Calculations on NiAuLi2O4 in I-4m2, #119 with GGA-PBE yield a lattice constant a of 4.315 Å, a c lattice constant of 8.469 Å, a mass density of 7.025 g/cc, an average distance from each atom to its closest neighbor of 2.026 Å and a shortest nearest-neighbor distance of 1.898 Å.
Calculations on the (110) surface of zinc-blende indium nitride (8.8 Å film) with HSE06 yield a calculated lowest direct band-gap energy E_dir of 1.229 eV. When bulk InN (zincblende, F-43m) is measured, the band gap is 0.61 eV (direct).